Calculated properties

Crystal, Space group, System, Theory, Remark, Result
Cu3 O8 Ti3, C2/m, -, r2SCAN+U, the magnetic order is undecided, magnetic moment 0.07 μB/atom
F1 Na2 O2 Y1, P3̄m1, -, r²SCAN, -, calculated smallest direct gap 5.00 eV
Na3Li3Lu4O9, P21/m, (10-2) surface, r²SCAN, -, surface energy per unit area 1.03 J/m²
hexagonal antiperovskite Ba₃BiN, -, -, r2SCAN+rVV10, -, "lattice thermal conductivity κa at 300 K from r2SCAN BTE calculations 0.89 W/mK; lattice thermal conductivity along the b axis at 300 K (BTE, r2SCAN) 0.89 W/mK; c-axis phonon thermal conductivity κph at T = 300 K (Boltzmann transport equation, r²SCAN meta-GGA) 2.79 W/mK; Λ50 at 300 K (phonon BTE, r2SCAN) 8.6 nm; isotopically pure average lattice thermal conductivity at 300 K (r2SCAN, BTE) 1.53 W/mK; 4-phonon to total scattering rate ratio for heat-carrying modes (phonon BTE, r2SCAN, 300 K) 13.9 %"
Mg1 O4 Sc2, Fd3̄m, temperature: 300, HSE06, -, "lattice thermal cond. κ_latt ∥ c (T = 300 K, HSE06, Boltzmann eq.) 23.13 W/mK"
Dy2 Mo1 O6, C2/c, -, r2SCAN+U, 4f moments left out, magnetic moment 0.00 μB/atom
Bi2 Co3 Cu1 Sn1 Zr3, Imm2, "(0 0 1) facet, spin polarization neglected", r2SCAN+rVV10, may be polar, surface energy per unit area 1.85 J/m²
Pt2TiO6, C2/m, (401) surface, r2SCAN+U, -, surface energy per unit area 1.35 J/m²
Ag2BeSiSe4, I-4, -, r²SCAN, -, calculated Eg 1.89 eV
In2 Mo1 O8 Ti1, P2, -, r2SCANh, -, volume 11.5 Å³ per atom
Mg2 S1 Te1, P6₃/mmc, -, HSE06, -, calculated smallest direct gap 1.89 eV; calculated Eg (with SOC) 1.08 eV
CoMn3N4, C2/m, -, r²SCAN, -, B0 242 GPa